Calculated properties

Calculations on YbPt5 in Cm (+2% biaxial strain in the (001) plane) with DFT (PBEsol) yield a distance from platinum to the furthest atom in its first coordination sphere of 3.353 Å and an out-of-plane strain ε⊥ for the (001) orientation of -1.770 %.

Calculations on TaTiCrC3 in Imm2, orthorhombic with DFT (PBEsol) yield an electronic density of states near the Fermi level (within about 0.2 eV) of 0.539 states/eV per atom, a DOS spin polarization near EF of 39.86 % and a largest atomic spin magnetic moment of 1.542 Bohr magnetons.

Calculations on ordered Zr0.25Ti0.75O2 in Cm, monoclinic with DFT (PBEsol) yield a volume of 12.6 Å³ per atom.

Calculations on FeRb2Se2O6 in R-3m, rhombohedral with DFT (r2SCAN) (remark: doubtful) yield a conduction-band effective mass of 6.28 m₀.